Computed values

SevenNet-0 (machine-learned potential) run on Ag2CaGeO4 [#23] finished: ΔHf = -1.41 eV/atom
DFT (PBEsol) run on CdNiSn2U2 [#187] finished: ΔHf = 0.01 eV/atom
hybrid DFT (HSE06) run on MgCd2Hg2Te5 [Imm2], +3% biaxial strain in the (001) plane finished: lattice parameter a = 4.773 Å, unit-cell edge length b = 4.773 Å, c-axis lattice parameter = 31.30 Å, crystal density = 6.002 g cm⁻³, mean nearest-neighbour (NN) spacing = 2.848 Å, shortest Mg–neighbor distance in the first coordination shell = 2.817 Å
PBEsol+DMFT run on AlCoMnPt [#216] finished: maximum PM-phase persistent d-shell moment = 3.686 μ_B, maximum equal-time d-shell moment = 3.820 μ_B
DFT (PBEsol) run on Hg3Ir2Sc3 [#189], in the Sc3Ir2Ag3 lattice finished: DOS within ~0.2 eV of EF = 0.685 states/eV per atom, VRH shear modulus G = 50.71 GPa, Hill Young's modulus EH = 136.8 GPa, c11 = 236.8 GPa, c12 = 125.8 GPa, c13 = 122.8 GPa
PET-OMAD-S (machine-learned potential) run on Ge3Sc5 [#193], [1-100] axis strained uniaxially by +1.6% finished: cell volume per atom = 19.7 A^3/atom
DFT (r2SCAN) run on CuPPtS2 [#36] finished: compression modulus = 130 GPa
DFT (PBEsol) run on CuF4Sc [#215], at 4 gigapascals finished: cell volume per atom = 14.8 A^3/atom
SCAN run on ZrNbSi2Bi2 [P4mm], +2.4% uniaxial strain along [001], other dimensions held (remark: doubtful) finished: DOS within ~0.2 eV of EF = 0.309 states/eV per atom
DFT (PBEsol) run on Ga2Mg2O5 [#194] finished: cell volume per atom = 11.0 A^3/atom
hybrid DFT (HSE06) run on Mo3Sn2W3 [#148] finished: ΔHf = 0.22 eV/atom
DFT (r2SCAN) run on TlSbF8 [Amm2] finished: me* = 0.39 m0